Simulation summary

At the r2SCAN level, an O atom (bonded to 2 Ga and 1 Zn; 2.99 Å from the defect) at an O vacancy (charge 0; the missing O was bonded to 2 Ga and 2 Zn; nearest metals Zn at 2.1 Å, Ga at 2.2 Å, Ga at 2.2 Å, Zn at 2.3 Å and Ga at 3.5 Å) in amorphous ternary oxide containing gallium and zinc in a mole ratio of 2 to 1 (remark: not checked against measurements; a learned potential made the glass; with the core hole its sign may differ) shows an initial-state O 1s binding-energy shift (relative to its element's mean in the defect-free film) of -0.16 eV and an initial-state O 1s binding-energy shift (relative to the same atom without the defect) of -0.19 eV.
At the HSE06 on r²SCAN geometries level, an O atom (bonded to 4 In at 2.12 to 2.29 Å) in amorphous In-Ga oxide (In:Ga = 3:1) (defect-free, quenched sample 8) (remark: such values missed their lab check; a learned potential made the glass) shows a quadrupole coupling C_Q of ¹⁷O of 2.55 MHz.
According to r²SCAN+rVV10, InMe3 adsorbed on α-quartz SiO2(10-10) with 7.6 vicinal silanols per nm² (non-dissociative adsorption, θ = 0.76 nm⁻²) has a shortest bond from adsorbate In to surface O of 2.38 Å and a largest change in In-C bond length on adsorption of 0.019 Å.
At the one-shot HSE06 on r²SCAN+rVV10 orbitals and geometries level, a slab model of the orthorhombic Pbcn HfO2 (111) surface (free-standing, 5 cation layers) (orientation given for a 4.9 × 5.7 × 5.2 Å bulk cell, each surface carrying 4 adsorbed H2O per 48 Å²) (remark: the same calculation in r2SCAN+rVV10 missed its lab check; the bare film is only metastable) shows an energy change from the bare film (per H2O taken up, negative if favorable) of -1.196 eV.
According to r²SCAN ΔSCF on r²SCAN+rVV10 geometries, a C atom (in C3H9NOZr; bonded to 2 H, N and C) of the adsorbed product of the step (O)2Zr(NEtMe)2* + H2O → (O)2Zr(NEtMe)(OH)* + HNEtMe (earlier: Zr(NEtMe)4 binds at O-H and loses NEtMe as HNEtMe, then the grafted group loses NEtMe as HNEtMe to another O-H) on hydroxylated monoclinic ZrO2(-111) surface (4.5 bridging OH/nm²) (surface concentration Γ = 0.75 nm⁻²) (remark: not checked against measurements; the product may have lower forms) has a core-level C 1s binding-energy shift (relative to C bonded to 2 H, N and C in gaseous Zr(NEtMe)4) of -0.47 eV, an initial-state part of the C 1s shift (relative to C bonded to 2 H, N and C in gaseous Zr(NEtMe)4) of 0.25 eV and a final-state (screening) part of the C 1s shift (relative to C bonded to 2 H, N and C in gaseous Zr(NEtMe)4) of -0.72 eV.
According to harmonic transition-state theory on r²SCAN+rVV10//rev-vdW-DF2, *Al(C2H5)F → *Al(C2H5) + *F on Ni2Al3(10-11) (Al-terminated) (remark: the same calculation in rev-vdW-DF2 missed its lab check on barriers) has a log10 of the forward rate constant in s⁻¹ (200 °C) of 10.2, a log10 of the forward rate constant in s⁻¹ (300 °C) of 10.6, a log10 of the forward rate constant in s⁻¹ (400 °C) of 10.9 and a log10 of the backward rate constant in s⁻¹ (300 °C, per site at unit coverages) of 8.4.
At the rev-vdW-DF2 level, the reaction H2* → 2 H* on Ir(111) precovered with 2.9 PF3 per nm² (1.03 nm² cell) (remark: this method missed its lab check on clean surfaces' barriers; a stray imaginary mode, so a lower structure may lie near; the saddle is mainly another motion than the bond's breaking; the clean surface's value is doubtful) shows an energy of the transition state less that on the clean surface, both relative to the gas of 0.01 eV.
At the DD-r²SCAN level, a strontium–titanium defect pair (Sr_Hf–Ti_Hf) in HfZrO4 in Pc (alloy with ordered site occupancies, energetically preferred defect structure taken separately for each charge) (remark: the pair may not be bound; the supercell may bias an open shell's anisotropy; not checked against measurements) shows a slope of the formation energy with tensile biaxial strain in the (001) plane (charge -3, Fermi level at the valence band top) of -257 meV/% and a slope of the formation energy with tensile strain under uniaxial stress along [100] (charge -3, Fermi level at the valence band top) of -29 meV/%.
At the LAK on r²SCAN geometries level, an O atom (bonded to 1 In and 3 Zn; 3.44 Å from the defect) at an O vacancy (charge 0; the missing O was bonded to 3 In and 1 Zn; nearest metals In at 1.9 Å, Zn at 2.3 Å, In at 2.4 Å, In at 2.5 Å and Zn at 2.8 Å) in amorphous In-Ga-Zn-O (In:Ga:Zn = 2:1:3) (remark: such values missed their lab check; a learned potential made the glass; it may ionize in a larger cell) shows a quadrupole coupling C_Q of ¹⁷O of 2.51 MHz.
At the binary-encounter-Bethe (BEB) theory on G0W0 levels//ωB97X-D3(BJ) level, gaseous SiMe3(NiPr2) (name: (diisopropylamino)trimethylsilane) (remark: not checked against measurements) shows an electron-impact ionization rate coefficient (Maxwellian electrons, kT = 2 eV) of 8.1e-16 m³/s, an electron-impact ionization rate coefficient (Maxwellian electrons, kT = 3 eV) of 6.5e-15 m³/s, an electron-impact ionization rate coefficient (Maxwellian electrons, kT = 5 eV) of 4.3e-14 m³/s and an electron-impact ionization rate coefficient (Maxwellian electrons, kT = 10 eV) of 2.3e-13 m³/s.
According to HSE06 on r²SCAN geometries, a Zn atom (bonded to 4 O at 1.99 to 2.05 Å) in amorphous In-Zn oxide (In:Zn = 1:1) (defect-free, quenched sample 7) (remark: such values missed their lab check; a learned potential made the glass) has a quadrupole coupling C_Q of ⁶⁷Zn of -16.1 MHz.
At the ωB97M-V/SMD//B3LYP-D4 level, the aqueous cleavage of the Si-Si bond of SiH(OSiH3)(SiH3)-SiH3 (a cluster model of silicon's native oxide) by OH⁻ with N(CH3)4⁺ (3 extra explicit H2O, [preassociated etchant] = 1 M, associative mechanism) (remark: this method missed its lab check) shows a Gibbs energy of the reactant complex relative to the separated reactants (25 °C) of 24.4 kJ/mol, a Gibbs energy of the first intermediate relative to the separated reactants (adduct, 25 °C) of -1.6 kJ/mol, a Gibbs energy of the second transition state relative to the separated reactants (Si-Si breaks, 25 °C) of 3.6 kJ/mol, a Gibbs energy of the second intermediate relative to the separated reactants (with the bond broken and a new group on the center, 25 °C) of -8.2 kJ/mol and a Gibbs energy of the product complex relative to the separated reactants (25 °C) of -113.2 kJ/mol.